First-principles data

Zr₄N₄BrClI₂ in Ama2; r²SCAN+D3(BJ); volume 22.8 A^3/atom
Ag₄Au₄Al in Cm, -1% isotropic strain within the (001) plane; GGA-PBEsol; D(E) averaged from about 0.2 eV below to about 0.2 eV above E_F 0.299 states/eV per atom; ΔE vs. the undeformed cell 1.038 meV atom⁻¹; avg. in-plane stress (+ = tension) -0.971 GPa
FeNi2Al4 in I4/mmm; vdW-DF; net magnetization 0.15 μB/atom
Sc2CoGa in P4/mmm; WC; D(E) averaged from about 0.2 eV below to about 0.2 eV above E_F 0.515 states/eV per atom; mean Fermi speed 4.015 10⁵ m/s; spin polarisation near the Fermi level 13.91 %; maximum local spin moment 0.735 μB
YAuPb in P63/mmc; r²SCAN+rVV10; formation enthalpy -0.63 eV/atom
BaCaTaNbO6 in F-43m; SCAN+rVV10; D(E) averaged from about 0.2 eV below to about 0.2 eV above E_F 0.256 states/eV per atom
Ta₂RuGe₂ in P4/mbm, same cell size and shape as Hf₂RuGe₂; HSE06; D(E) averaged from about 0.2 eV below to about 0.2 eV above E_F 0.225 states/eV per atom
Mn₃Ag₅ in P2/m; GGA-PBEsol; shear sound speed (polycrystalline) 1.970 km/s; Debye temperature from elastic constants 263.1 K
TaTiW₄ in C2/m, uniaxial strain ε = +1.6% along [010]; EAM (force field); ΔE vs. the undeformed cell 3.445 meV atom⁻¹; uniaxial stress (tension positive) 4.161 GPa
TiNi₇ in P6̄m2; AM05 (remark: doubtful); D(E) averaged from about 0.2 eV below to about 0.2 eV above E_F 1.591 states/eV per atom
indium suboxide in Fd3̄m; HSE06; calculated minimum direct band gap 1.017 eV
KHCl₂ in R3̄m; GGA-PBEsol (remark: doubtful); hole effective mass (harmonic mean over directions) 1.980 m_e
C₂₆H₁₆S₂ in P2₁/c; r²SCAN+D3(BJ); formation enthalpy -0.03 eV/atom
Cd₂Hg₆S₅Te₃ in P3m1; HSE06; calculated bandgap 0.00 eV
La₂SbTe in Cmme; PET-MAD-S 1.6 (machine-learned potential); formation enthalpy -1.74 eV/atom
PbSn₄Se₅ in R3̄m; PET-MAD-S 1.6 (machine-learned potential); G_VRH 25.21 GPa; E_VRH 64.58 GPa; elastic stiffness coefficient c11 80.99 GPa; elastic stiffness coefficient c12 27.34 GPa; elastic stiffness coefficient c13 38.96 GPa; elastic stiffness coefficient c33 69.89 GPa